Within transition-state theory on rev-vdW-DF2//r2SCAN+rVV10 (no better than guessing on published processes), the initial uptake of tricarbonyl(trimethylenemethane)ruthenium after the inhibitor aniline (100 Pa; a layer with a one-molecule gap in each cell wherever it stays) on bare Ru(0001) versus 4H-SiC(0001), with one OH on each top Si atom (partial pressure of the precursor: 10 Pa) (remark: this method missed its lab check on sticking probabilities; first steps on ideal surfaces, not a film's selectivity; this approach missed its lab check on selectivity; uptake on Ru(0001) may be too high; uptake on hydroxylated SiC may be too high) is found to have a log10(rate on Ru(0001) / rate on hydroxylated SiC) at 150 °C of 22.6, a log10(rate on Ru(0001) / rate on hydroxylated SiC) at 250 °C of 19.0 and a log10(rate on Ru(0001) / rate on hydroxylated SiC) at 350 °C of 16.5.